According to ωB97X-D3(BJ), the initial complex of PtHF5 with AlH3 on the gas-phase ligand-exchange pathway to PtH2F4 + AlH2F (triplet) has an additional inter-reactant F–Al bond distance of 1.95 angstrom, a Mayer bond index of the additional F–Al bond joining the two reactants of 0.44, a sum of Hirshfeld charges on the atoms of the first reactant of -0.12 e and a sum of atomic spin populations over the first reactant of 1.03.